* amorphous form of InGaZnO4, O atom (bonded to 2 In and 2 Zn; 3.66 Å from the defect) at interstitial H (charge +1; as a hydroxyl; nearest metals Zn at 2.3 Å, Zn at 2.3 Å, Zn at 2.6 Å, Zn at 2.6 Å and In at 2.8 Å): DFT (r2SCAN) (remark: not checked against measurements; a learned potential made the glass; without the cell's charged background, about 0.2 eV higher per unit of positive charge; with the core hole its sign may differ) O 1s BE shift (initial state only) vs. mean O BE of the defect-free film 0.48 eV, O 1s binding energy shift in the initial-state approximation, relative to the same atom without the defect 0.04 eV